DFT results

RbRuC3N3 (Fm-3m, #225); r2SCAN+rVV10; dS/dΩ of the strongest Raman line within 1800–2800 cm⁻¹: 4517.2 10⁻⁹ per cm and steradian
NbTiZr (P3m1, #156); DFT-r2SCAN; V/N: 19.6 Å^3/atom
(011)-oriented PtCoAgO4 surface (Imma, #74), without spin polarization; DFT-r2SCAN; surface energy γ: 1.50 J/m2
Si3As4O12 (R3c, #161); r2SCAN+rVV10; volumetric mass density: 3.09 g cm⁻³; energy above the lowest-energy combination of other phases: 102 meV atom⁻¹; atomisation energy per atom: 5.21 eV/atom
Zn3Co (I4/mmm, #139); DFT-r2SCAN; shear modulus: 56.7 GPa; modulus of elasticity: 149 GPa
SnIn2Ni3 (P6/mmm, #191); DFT-r2SCAN; volumetric mass density: 8.55 g cm⁻³; energy above the lowest-energy combination of other phases: 4 meV atom⁻¹; atomisation energy per atom: 3.89 eV/atom; DOS at EF: 0.59 per eV per atom
TlAsSe2 (Cc); r2SCAN+rVV10; volumetric mass density: 6.35 g cm⁻³; energy above the lowest-energy combination of other phases: 18 meV atom⁻¹; atomisation energy per atom: 2.97 eV/atom
NiIrBe3 (I4mm); DFT-r2SCAN; formation enthalpy: -0.47 eV/atom
V2Cu2Tl3O8 (P-1, #2); r2SCAN+U; formation enthalpy: -1.57 eV/atom
GaInCaO4 (Pnma, #62); DFT-HSE06; magnetic moment per atom: 0.00 μB/atom
BeZnSi2N4 (Pc, #7); DFT-r2SCAN; V/N: 9.3 Å^3/atom
(21-30)-oriented BiPd surface (P63/mmc, #194); DFT-r2SCAN; surface energy γ: 0.76 J/m2
Mg3VS4 (R-3m); r2SCAN+rVV10; mean free path above which phonons carry half of the heat at 300 K (Boltzmann transport, r²SCAN): 16.9 nm; four-phonon contribution to the total scattering rate of heat-carrying phonons at 300 K (BTE, r2SCAN): 15.7 %
Ti3Hf2GeO12 (Pc, #7); DFT-HSE06; theoretical Eg (direct): 4.75 eV
TiNb2Ge (P42/mmc); DFT-r2SCAN; max. atomic moment: 0.35 μB; saturation magnetic polarisation Js: 0.13 T; abs((N_↑ − N_↓)/(N_↑ + N_↓)) at EF: 6 %; energy gain of the FM state over the most stable alternative spin configuration: 5 meV per magnetic atom
(10-14)-oriented AgSb3 surface (R-3m, #166); r2SCAN+rVV10; surface energy γ: 0.52 J/m2
ScHf2N3 (Immm); DFT-PBEsol; shear modulus: 185 GPa; modulus of elasticity: 449 GPa
InCdLiP2 (P-4m2, #115); DFT-r2SCAN; volumetric mass density: 4.55 g cm⁻³; energy above the lowest-energy combination of other phases: 66 meV atom⁻¹; atomisation energy per atom: 2.79 eV/atom
CdAg2P8 (P21/c, #14), temperature: 300; DFT-PBEsol; largest eigenvalue of the κl tensor at 300 K (Peierls–Boltzmann equation, DFT-PBEsol): 0.98 W/mK; PBEsol-BTE mean phonon thermal conductivity at 300 K neglecting phonon-isotope scattering: 0.80 W/mK; relative contribution of four-phonon processes to the scattering of heat-carrying modes at 300 K, from the Boltzmann transport equation with the PBEsol functional: 20.5 %; thermal-conductivity-weighted median phonon mean free path Λ50 at 300 K (Boltzmann transport, PBEsol): 7.7 nm; κL along a at 300 K (PBEsol, phonon BTE): 0.69 W/mK; PBEsol phonon thermal conductivity in the b direction at 300 K from Boltzmann transport theory: 0.78 W/mK
AuCoO2 (P63/mmc, #194); r2SCAN+U; formation enthalpy: -0.86 eV/atom
Rh3NiO6 (R3, #146); DFT-r2SCAN; incompressibility: 234 GPa
Ca2Sr3Ge2N6 (C2/c, #15); DFT-HSE06; theoretical Eg (direct): 2.94 eV; volumetric mass density: 4.46 g cm⁻³; energy above the lowest-energy combination of other phases: -22 meV atom⁻¹
Cs2Bi2V2MoO12 (Cc); DFT-r2SCAN; V/N: 18.2 Å^3/atom
ZnSrOSe (R3m, #160); Meep, on r2SCAN with the gap of HSE06; extinction ratio of the wire-grid polariser at a wavelength of 193 nm: 39.5 dB; optical transmission through the wire-grid polarizer (WGP) at 193 nm: 27 %